First-principles data

Compound & Symmetry & Case & Method & Result \\
\hline
rhombohedral Rb$_2$Cd(SeO$_3$)$_2$ & R$\bar{3}$m & Cd vacancy defect & HSE06 hybrid DFT & (3+/2+) charge transition level above the VBM 0.23 eV; (2+/+) charge transition level above the VBM 0.37 eV; (+/0) charge transition level above the VBM 0.52 eV \\
cubic Cs$_2$TlF$_6$ & Fm$\bar{3}$m & - & r2SCAN meta-GGA & magnetic ordering (Curie) temperature 53 K; Curie–Weiss θ 238 K; stiffness constant D in the magnon dispersion E = Dq² 270 meV Å²; A$_{exch}$ 0.56 pJ/m \\